[transition-state theory on r2SCAN+rVV10] TiN (100), bare, reaction 2 C8H17S* → C16H34S* + S* at a full inhibitor layer of 1-octanethiol (bound by OctSH → C8H17S* + ½ H2; 5.6 per nm²), simulation cell cross-section 1.78 nm² (remark: this method missed its lab check on layers' densities and losses; a higher saddle may lie on the way; with estimated vibrations): forward activation energy from the Arrhenius equation at 250 °C = 1.97 eV, log10 A_fwd (pre-exponential in s⁻¹, T = 250 °C) = 13.6, common logarithm of the forward-reaction rate coefficient in s⁻¹ at 250 °C = -5.4, log10 of the forward rate per site in s⁻¹ at 250 °C, ignoring the reverse reaction = -5.4
[transition-state theory on HSE06-D3(BJ)//r2SCAN+rVV10] amorphous HfO2 with 6.7 OH per 100 Å² of surface, reaction C7H8N* + H* → toluidine at a full inhibitor layer of p-toluidine (bound by toluidine + OH* → C7H8N* + H2O; 4.2 per nm²), simulation cell cross-section 1.19 nm² (remark: r2SCAN+rVV10 missed its lab check on layers' densities and losses; one patch of a glass that a learned potential made): forward activation energy from the Arrhenius equation at 250 °C = 0.57 eV, common logarithm of the forward-reaction rate coefficient in s⁻¹ at 250 °C = 7.5, log10 of the backward rate constant (s⁻¹) at 250 °C = 11.1, k_B T² d ln k_des/dT for the gaseous product at 250 °C = 1.06 eV, log10 of the desorption rate constant of the gaseous product in s⁻¹ at 250 °C = 8.8
[transition-state theory on r2SCAN+rVV10] clean (110) surface of tungsten, reaction C8H18O3P* → C8H18O2P* + O* at a full inhibitor layer of octylphosphonic acid (bound by OctPO3H2 → PC8H18O3* + ½ H2; 5.4 per nm²), simulation cell cross-section 1.48 nm² (remark: this method missed its lab check on layers' densities and losses; an unconfirmed saddle; the saddle covers only part of the step; with estimated vibrations): forward activation energy from the Arrhenius equation at 250 °C = 0.97 eV, log10 A_fwd (pre-exponential in s⁻¹, T = 250 °C) = 13.5, common logarithm of the forward-reaction rate coefficient in s⁻¹ at 250 °C = 4.1, log10 of the forward rate per site in s⁻¹ at 250 °C, ignoring the reverse reaction = 4.1